Computed values

1. F2 Ra2 Te1 (space group No. 139): HLE16 computed E<sub>g</sub>^dir 3.643 eV
2. ordered Cd<sub>0.2</sub>Zn<sub>0.8</sub>Te (space group No. 8): r2SCAN+D4 computed E<sub>g</sub>^dir 1.646 eV
3. Fr1 Li1 Po1 (space group No. 129), (100) surface plane, 10.3 Å film: HSE12s+SOC computed E<sub>g</sub>^dir 1.261 eV
4. Co1 H6 Li1 Na2, (110)-cut slab, about 7 Å thick, with F for the outermost H: hybrid DFT (HSE06) computed E<sub>g</sub>^dir 3.857 eV
5. La1 Se1 Te1 Tl1 (space group No. 160), (11-20) surface plane, 6.7 Å film: evGW0@PBEsol computed E<sub>g</sub>^dir 3.243 eV
6. Hf2S3Se (space group P21/m), sheet, 2 layers: HISS computed E<sub>g</sub>^dir 2.066 eV
7. ordered Hf<sub>0.75</sub>Ti<sub>0.25</sub>S<sub>2</sub> (space group No. 166), 2D sheet, 2 layers: HSEsol+SOC computed E<sub>g</sub>^dir 1.335 eV
8. CaSn2Te3, (001) film, about 13 Å thick ({110} on the underlying cubic axes), with S for the outermost Te: HISS computed E<sub>g</sub>^dir 1.218 eV
9. Ca6Sn2O (space group P-3m1): HISS computed E<sub>g</sub>^dir 0.531 eV, reciprocal of the direction-averaged inverse hole effective mass 0.207 m0
10. CsScCdCl6 (space group P312), (11-20) surface, 13.3 Å film: DFT (PBEsol) computed E<sub>g</sub>^dir 3.401 eV
11. Al1 Se1 (space group No. 186), 2D sheet, 4 layers: rev-vdW-DF2 computed E<sub>g</sub>^dir 2.109 eV
12. La4N2O3 (space group C2/m), (010) surface, 3.7 Å film: r2SCAN+rVV10 computed E<sub>g</sub>^dir 1.639 eV
13. B1 Ga2 N2 P1 (space group No. 44): hybrid DFT (HSE06) computed E<sub>g</sub>^dir 2.340 eV
14. MgCuAs, (11-20) film, about 8 Å thick (on the ordered crystal's own axes), with Cd for the outermost Mg: hybrid DFT (HSE06) computed E<sub>g</sub>^dir 0.707 eV
15. Ca2PtO4 (space group Pbam): optB86b-vdW computed E<sub>g</sub>^dir 1.437 eV
16. In2 S2 Se1 Si1 (space group No. 2): DFT (LDA) computed E<sub>g</sub>^dir 1.522 eV